Computed values

According to B2GP-PLYP-D3(BJ)//ωB97X-D3(BJ), the gas-phase dissociative electron attachment e⁻ + In(CH2tBu)Cl2 → In(CH2tBu)Cl + Cl⁻ (remark: not checked against measurements) has a thermochemical threshold energy at 0 K of 0.38 eV.

According to B2GP-PLYP-D3(BJ)//ωB97X-D3(BJ), the electron-induced heterolytic cleavage C5F12 → CF3CF2CFCF2CF3⁺ + F⁻ with isomerization of the cation in the gas phase (parent molecule: perfluoropentane) (remark: not checked against measurements) has a thermochemical threshold energy at 0 K of 10.74 eV.

At the ωB97M-V//ωB97X-D3(BJ) level, the gas-phase dissociative electron attachment e⁻ + InF3(CO) → InF2(CO)⁻ (as loosely held pieces) + F (remark: not checked against measurements) shows a thermochemical threshold energy at 0 K of 1.48 eV.

At the B2GP-PLYP-D3(BJ)//ωB97X-D3(BJ) level, the electron-induced heterolytic dissociation YCl3(NH3) → YCl3⁻ + NH3⁺ in the gas phase (remark: not checked against measurements) shows a thermochemical threshold energy at 0 K of 10.04 eV.

At the PBE0-D3(BJ)//ωB97X-D3(BJ) level, the gas-phase dissociative electron attachment e⁻ + SiHF → SiH + F⁻ (remark: not checked against measurements) shows a thermochemical threshold energy at 0 K of 2.73 eV.

At the r2SCAN-D4//ωB97X-D3(BJ) level, the gas-phase ion-pair formation e⁻ + OsMe → Os⁺ + CH3⁻ + e⁻ (remark: not checked against measurements) shows a thermochemical threshold energy at 0 K of 11.06 eV.

At the CCSD(T)//ωB97X-D3(BJ) level, the electron-induced heterolytic cleavage MoF2(OH) → MoF(OH)⁺ + F⁻ in the gas phase (remark: not checked against measurements) shows a thermochemical threshold energy at 0 K of 9.97 eV.

At the PBE0-D3(BJ)//ωB97X-D3(BJ) level, the gas-phase ion-pair formation e⁻ + ZnH(OSiMe3) → ZnH⁺ + OSiMe3⁻ + e⁻ (remark: not checked against measurements) shows a thermochemical threshold energy at 0 K of 9.58 eV.

According to r2SCAN-D4//ωB97X-D3(BJ), the gas-phase ion-pair formation e⁻ + SiMe3(NHtBu) → SiMe3⁻ + NHtBu⁺ (rearranged) + e⁻ (remark: not checked against measurements) has a thermochemical threshold energy at 0 K of 8.37 eV.

At the B2GP-PLYP-D3(BJ)//ωB97X-D3(BJ) level, the gas-phase dissociative ionization e⁻ + LaCl2(SMe) → LaCl(SMe) + Cl⁺ + 2 e⁻ (remark: not checked against measurements) shows a thermochemical threshold energy at 0 K of 18.16 eV.

According to B2GP-PLYP-D3(BJ)//ωB97X-D3(BJ), the gas-phase dissociative ionization e⁻ + WF5(NHtBu) → WF4(NHtBu) + F⁺ + 2 e⁻ (remark: not checked against measurements) has a thermochemical threshold energy at 0 K of 21.79 eV.

According to r2SCAN-D4//ωB97X-D3(BJ), the gas-phase dissociative ionization e⁻ + ScH → Sc⁺ + H + 2 e⁻ (remark: not checked against measurements; a ground state's spin is unsure; an electronic state is unsure) has a thermochemical threshold energy at 0 K of 8.69 eV.

According to B2GP-PLYP-D3(BJ)//ωB97X-D3(BJ), the gas-phase dissociative ionization e⁻ + GeCl2(OH)2 → GeCl(OH)2 + Cl⁺ + 2 e⁻ (remark: not checked against measurements) has a thermochemical threshold energy at 0 K of 16.84 eV.

At the PBE0-D3(BJ)//ωB97X-D3(BJ) level, the gas-phase dissociative ionization e⁻ + InH(NEt2) → InH⁺ + NEt2 + 2 e⁻ (remark: not checked against measurements) shows a thermochemical threshold energy at 0 K of 8.96 eV.

At the PBE0-D3(BJ)//ωB97X-D3(BJ) level, the gas-phase ion-pair formation e⁻ + GeMe3(OSiH3) → GeMe3⁺ + SiH3O⁻ + e⁻ (remark: not checked against measurements) shows a thermochemical threshold energy at 0 K of 7.85 eV.

According to B2GP-PLYP-D3(BJ)//ωB97X-D3(BJ), the gas-phase dissociative electron attachment e⁻ + nBu → nPr⁻ + CH2 (parent molecule: butyl radical) (remark: not checked against measurements) has a thermochemical threshold energy at 0 K of 4.25 eV.

At the ωB97M-V//ωB97X-D3(BJ) level, the gas-phase dissociative ionization e⁻ + AlMe2(CH2tBu) → AlMe(CH2tBu) + CH3⁺ + 2 e⁻ (remark: not checked against measurements) shows a thermochemical threshold energy at 0 K of 13.37 eV.

According to r2SCAN-D4//ωB97X-D3(BJ), the reaction Fe(OH)2(g) + e⁻ → Fe(OH)(g) + OH⁻(g) (remark: not checked against measurements; a ground state's spin is unsure) has a thermochemical threshold energy at 0 K of 2.91 eV.

According to ωB97M-V//ωB97X-D3(BJ), the electron-induced heterolytic cleavage ZrOBr → ZrBr⁺ + O⁻ in the gas phase (remark: not checked against measurements) has a thermochemical threshold energy at 0 K of 12.81 eV.

At the PBE0-D3(BJ)//ωB97X-D3(BJ) level, the gas-phase dissociative electron attachment e⁻ + SnMe2(CF3) → SnMe2⁻ + CF3 (remark: not checked against measurements) shows a thermochemical threshold energy at 0 K of 0.88 eV.

At the B2GP-PLYP-D3(BJ)//ωB97X-D3(BJ) level, the gas-phase dissociative ionization e⁻ + Cu(nacnac)(PH3) → Cu(PH3) + nacnac⁺ (rearranged) + 2 e⁻ (nacnac: N,N'-dimethyl-2,4-pentanediiminato) (remark: not checked against measurements) shows a thermochemical threshold energy at 0 K of 8.83 eV.

According to PBE0-D3(BJ)//ωB97X-D3(BJ), dissociative electron capture by gaseous VOBr3 to give VOBr2⁻ and atomic bromine (remark: not checked against measurements) has a thermochemical threshold energy at 0 K of -0.38 eV.

At the CCSD(T)//ωB97X-D3(BJ) level, electron ionization of gaseous ZnS with loss of a neutral sulfur atom to leave Zn⁺ + 2e⁻ (remark: not checked against measurements) shows a thermochemical threshold energy at 0 K of 10.79 eV.

At the ωB97M-V//ωB97X-D3(BJ) level, dissociative electron capture by gaseous CH3CCl3 to give CH3CCl2⁻ and atomic chlorine (parent molecule: 1,1,1-trichloroethane) (remark: not checked against measurements) shows a thermochemical threshold energy at 0 K of 1.89 eV.

At the PBE0-D3(BJ)//ωB97X-D3(BJ) level, electron-impact polar dissociation of Ga(NH3) gas to Ga⁻ + NH3⁺ (remark: not checked against measurements; an atom's spin-orbit lowering may be too small) shows a thermochemical threshold energy at 0 K of 10.09 eV.

At the r2SCAN-D4//ωB97X-D3(BJ) level, the gas-phase dissociative ionization e⁻ + Ta(OMe)2 → Ta(OMe)⁺ + OCH3 + 2 e⁻ (remark: not checked against measurements; a ground state's spin is unsure) shows a thermochemical threshold energy at 0 K of 11.76 eV.

At the r2SCAN-D4//ωB97X-D3(BJ) level, dissociative electron capture by gaseous SbO(OH)2 to form the SbO(OH)⁻ anion and neutral OH (remark: not checked against measurements) shows a thermochemical threshold energy at 0 K of 0.54 eV.

At the PBE0-D3(BJ)//ωB97X-D3(BJ) level, the gas-phase dissociative electron attachment e⁻ + Y(SiH3)Cl2 → Y(SiH3)Cl⁻ + Cl (remark: not checked against measurements) shows a thermochemical threshold energy at 0 K of 3.95 eV.

At the PBE0-D3(BJ)//ωB97X-D3(BJ) level, the gas-phase dissociative ionization e⁻ + Zn(NHMe) → Zn + NHMe⁺ (rearranged) + 2 e⁻ (remark: not checked against measurements) shows a thermochemical threshold energy at 0 K of 6.75 eV.

At the B2GP-PLYP-D3(BJ)//ωB97X-D3(BJ) level, OH⁻ formation via the gas-phase ion-pair process Ru(OH) + e → OH⁻ + Ru⁺ + e (remark: not checked against measurements; an atom's spin-orbit lowering may be too small) shows a thermochemical threshold energy at 0 K of 8.67 eV.

At the B2GP-PLYP-D3(BJ)//ωB97X-D3(BJ) level, the gas-phase dissociative electron attachment e⁻ + SiMe2(OSiMe3) → SiMe(OSiMe3)⁻ + CH3 (remark: not checked against measurements) shows a thermochemical threshold energy at 0 K of 2.13 eV.

At the B2GP-PLYP-D3(BJ)//ωB97X-D3(BJ) level, the gas-phase dissociative ionization e⁻ + InCl2(NMe2) → InCl2⁺ + NMe2 + 2 e⁻ (remark: not checked against measurements) shows a thermochemical threshold energy at 0 K of 10.54 eV.